Formula; Case; Theory; Remark; Lowest segregation energy, referenced to a substitutional site in bulk NiSi2 (negative values favour segregation) [eV]
Al in place of Si at the Σ = 5 (210) symmetric tilt grain boundary (tilt axis [001]) in fluorite NiSi2; 1 solute atom per 1.30 nm²; RPBE; not checked against measurements; 0.01